Task: estimate the PBEsol result for He migration by the interstitial mechanism in Rh (Fm-3m) (path: the lowest for long-range travel) (remark: this method missed its lab check).
Answer: migration volume ΔV_m = ∂E_m/∂P 0.9 Å^3, biaxial strain sensitivity of the activation energy for migration, (111) plane, tension positive, signed minimum over orientations -74 meV/%, highest slope of migration energy vs. tensile biaxial strain in the (111) plane among hop orientations 24 meV/%, smallest signed change in migration barrier per unit tensile strain over all orientations, uniaxial stress along [100] -11 meV/% and max. dE_m/dε over orientations (uniaxial stress ∥ [100], tensile ε > 0) 2 meV/%

Task: estimate the PBEsol result for Hf migration by the interstitial mechanism in diamond cubic Si (Fd-3m) (path: the lowest for long-range travel, charge 0) (remark: a change of spin could lower the barrier; the same calculation in r2SCAN missed its lab check).
Answer: migration volume ΔV_m = ∂E_m/∂P 9.3 Å^3, biaxial strain sensitivity of the activation energy for migration, (001) plane, tension positive, signed minimum over orientations -78 meV/%, highest slope of migration energy vs. tensile biaxial strain in the (001) plane among hop orientations -41 meV/%, smallest signed change in migration barrier per unit tensile strain over all orientations, uniaxial stress along [110] -104 meV/% and max. dE_m/dε over orientations (uniaxial stress ∥ [110], tensile ε > 0) 32 meV/%